DFT results

Crystal; Symmetry; System; observed; Theory; Result
C15 HfNi2; -; Pt_Ni, 1 in 16; -; vdW-DF-cx; D(E) averaged from about 0.4 eV below to about 0.4 eV above E_F 0.761 states/eV per atom
ordered Hf0.5Ti0.5Si2; F222, no. 22; V_Si^0 (10-fold site), 36-atom cell; -; DFT-PBEsol; D(E) averaged from about 0.4 eV below to about 0.4 eV above E_F 0.414 states/eV per atom
WMo2ReS8; Pm; -; -; PBE+D3(BJ); "unit-cell parameter a 6.271 Å; unit cell dimension b 3.139 Å; unit-cell parameter c 10.83 Å; density 6.651 g/cm³; mean nearest-neighbour distance 2.398 Å; angle between the a and c axes of the conventional cell 106.6 deg"
silicon(IV) oxide (SiO2); I41/amd, no. 141; (100) slab, 3.5 Å film; bulk SiO2 (phase not stated): band gap = 9.0 eV (300 K); PBE+D3; calculated electronic band gap 5.0 eV